When a Mg–Ga defect pair (MgAl–GaAl) in theta-aluminium oxide (charge 0, spin 1/2, on the Al site with 4 O at a mean 1.77 Å and the Al site with 6 O at a mean 1.93 Å, about C1 symmetry, nucleus: Mg with 6 O at 1.96 to 2.13 Å, part of the defect, 2.13 Å from the atom with the most spin) is calculated with DD-PBE0 on HSE06 geometries (remark: HSE06, which gave the structure, may spread the hole too far), the C_Q(²⁵Mg) is 8.93 MHz and the spin density integrated over the atom's Voronoi cell is -0.003 electrons.

We ran HSE06 on a N–Li defect pair (NO–LiMg) in magnesia (MgO) (charge 0, spin 1, about C2v symmetry, nucleus: Mg with 5 O at 2.00 to 2.09 Å and 1 N at 2.25 Å, 2.25 Å from the atom with the most spin) and found that its C_Q(²⁵Mg) is 4.22 MHz, its electric field gradient asymmetry parameter is 0.02, its spin density integrated over the atom's Voronoi cell is 0.025 electrons, its p-orbital spin population in the atom's PAW sphere is 0.004 electrons and its d contribution to the site's PAW-sphere spin magnetisation is 0.004 electrons.

When a Mg–F defect pair (MgHf–FO) in baddeleyite-type hafnium dioxide (charge 0, spin 1/2, on the O site with 3 Hf at a mean 2.08 Å, about C1 symmetry, nucleus: Mg with 1 F at 2.07 Å and 6 O at 2.13 to 2.40 Å, part of the defect, 2.17 Å from the atom with the most spin) is calculated with PBEsol on HSE06 geometries (remark: this charge is never the stable one), the C_Q(²⁵Mg) is -3.98 MHz and the spin density integrated over the atom's Voronoi cell is -0.002 electrons.

When a Mg–Mg defect pair (MgSi–MgSi) in 4H-silicon carbide (4H polytype, charge +1, spin 5/2, on the hexagonal site of Si and the quasi-cubic site of Si, about Cs symmetry, nucleus: Mg with 4 C at 2.08 to 2.13 Å, part of the defect, 2.08 Å from the atom with the most spin, mean of 2 alike) is calculated with HSE06, the C_Q(²⁵Mg) is -6.75 MHz, the electric field gradient asymmetry parameter is 0.20, the spin density integrated over the atom's Voronoi cell is 0.134 electrons, the s contribution to the site's PAW-sphere spin magnetisation is -0.010 electrons, the p-orbital spin population in the atom's PAW sphere is 0.050 electrons and the d contribution to the site's PAW-sphere spin magnetisation is 0.019 electrons.

When a S–Mg defect pair (SN–MgAl) in aluminum nitride (AlN) (charge +1, spin 1/2, about Cs symmetry, nucleus: Mg with 4 N at 1.97 to 2.41 Å and 1 S at 2.35 Å, part of the defect, 2.12 Å from the atom with the most spin) is calculated with PBEsol on HSE06 geometries, the C_Q(²⁵Mg) is -16.2 MHz and the spin density integrated over the atom's Voronoi cell is 0.021 electrons.